Computed values

* MnNi5Zn6 (Immm): GGA-PBEsol N(E) within ~0.4 eV of E$_F$ 0.441 states/eV per atom, spin polarisation of the electronic states near the Fermi level -21.83 %, G$_{VRH}$ 62.83 GPa, Young's modulus (Voigt–Reuss–Hill average) 166.7 GPa, maximum spin magnetic moment on a single atom 3.211 Bohr magnetons, Poisson's ratio ν$_H$ in the Hill approximation 0.327